wurtzite CdTe [P63mc], neutral O interstitial, 36-atom cell, Te-rich; r2SCAN+D3(BJ) (remark: doubtful: it includes the strain energy of another functional's geometry); defect formation energy: -0.25 eV
ZrCuSi₂ [P4/nmm], neutral B in an interstitial position (Bᵢ), (001) biaxial strain ε = -1% (indexed on the ordered crystal's axes), 32 atoms per cell, elemental reference states; PBE; defect formation energy: 0.59 eV
TaMoS₂Se₂ [P6̄m2], neutral missing Ta atom (v_Ta), (0001) biaxial strain ε = -3% (indexed on the ordered crystal's axes), 24 atoms per cell, elemental reference states; PBE+D3(BJ); defect formation energy: 2.92 eV
CuIr₂S₄ [I4₁/amd], neutral C in an interstitial position (Cᵢ), 28-atom cell, μi = μi(pure element); PET-OMAD-S (machine-learned potential); defect formation energy: 3.05 eV
LiPd [P6̄m2], neutral missing Pd atom (v_Pd), 36-atom supercell, Li-rich conditions; PET-MAD-S 1.6 (machine-learned potential); defect formation energy: 0.90 eV
YSc₄InN₆ [C2], neutral F in an interstitial position (Fᵢ), 36-atom cell, μi = μi(pure element); PBE; defect formation energy: 0.75 eV
CuPt-ordered InGaAs₂, neutral antisite In on the Ga sublattice (In_Ga), 28-atom cell, μi = μi(pure element); r2SCAN (remark: doubtful: it includes the strain energy of another functional's geometry); defect formation energy: 0.04 eV
SnSi₁₃ [R3], neutral Xe in an interstitial position (Xeᵢ), 42-atom supercell, Si-rich conditions; rVV10 (remark: doubtful: it includes the strain energy of another functional's geometry); defect formation energy: 7.49 eV
Sn₃SiGe₄ [Cm], neutral missing Sn atom (v_Sn) (site 3 of 3), 32-atom cell, μi = μi(pure element); r2SCAN+rVV10 (remark: doubtful: it includes the strain energy of another functional's geometry); defect formation energy: 1.85 eV
Si₂CGe [R3m], neutral missing C atom (v_C), 28-atom cell, μi = μi(pure element); PBE; defect formation energy: -0.91 eV
Rh₂CoNiAl₄ [P4/mmm], neutral missing Al atom (v_Al), 32-atom cell, μi = μi(pure element); PBEsol; defect formation energy: 2.57 eV
Ta₃NbC₄ [P6̄m2], neutral antisite Ta on the Nb sublattice (Ta_Nb), 32-atom cell, μi = μi(pure element); r2SCAN; defect formation energy: 0.00 eV
ZnAl6SiN8 [Pm], neutral Al vacancy (site 1 of 4), 32-atom cell, from the pure elements; r2SCAN; defect formation energy: 9.24 eV
Mo₃Fe₃N [Fd3̄m], neutral Mo self-interstitial (Moᵢ), 28-atom cell, μi = μi(pure element); PBE (remark: not the ground state); defect formation energy: 5.17 eV
NbW3S8 [Pmm2], neutral S vacancy (site 3 of 4), 24-atom cell, from the pure elements; r2SCAN+D3(BJ)-ATM+SOC (remark: doubtful: it includes the strain energy of another functional's geometry); defect formation energy: 3.29 eV
LiSb [P4/mmm], neutral Sb-on-Li antisite, 32-atom cell, Li-rich; PBEsol (remark: doubtful); defect formation energy: 2.65 eV
CdMgZn₂Se₂Te₂ [Cmm2], neutral missing Zn atom (v_Zn), 32-atom cell, μi = μi(pure element); PET-OMat-S+D3(BJ) (machine-learned potential); defect formation energy: 2.38 eV
Cd₂I₃Cl [R3̄m], neutral Cd self-interstitial (Cdᵢ), 24-atom cell, μi = μi(pure element); r2SCAN+D3(BJ); defect formation energy: 1.60 eV
beta-Si3N4 [P63/m], neutral Si interstitial, 28-atom cell, N-rich; PBE (remark: doubtful: it includes the strain energy of another functional's geometry); defect formation energy: 9.01 eV
Li₂TaNbO₆ [R3], neutral antisite Nb on the Ta sublattice (Nb_Ta), 40-atom cell, μi = μi(pure element); r2SCAN+rVV10 (remark: doubtful: it includes the strain energy of another functional's geometry); defect formation energy: 0.59 eV
Sn3Ge7 [Cm], neutral Ge vacancy (site 2 of 7), 30-atom cell, Sn-rich; LDA (remark: doubtful: it includes the strain energy of another functional's geometry); defect formation energy: 2.22 eV
WN [P6₃/mmc], neutral missing W atom (v_W) (site 2 of 2), 32-atom supercell, N-rich conditions; r2SCAN (remark: doubtful: it includes the strain energy of another functional's geometry); defect formation energy: -2.30 eV
TiTaCN [R3m], neutral missing Ta atom (v_Ta), 28-atom cell, μi = μi(pure element); r2SCAN+SOC (remark: doubtful: it includes the strain energy of another functional's geometry); defect formation energy: 2.60 eV
Pt₅S₂Se₈ [P3̄m1], neutral antisite Pt on the Se sublattice (Pt_Se) (site 2 of 4), 45-atom cell, μi = μi(pure element); PBE+D3(BJ); defect formation energy: 0.91 eV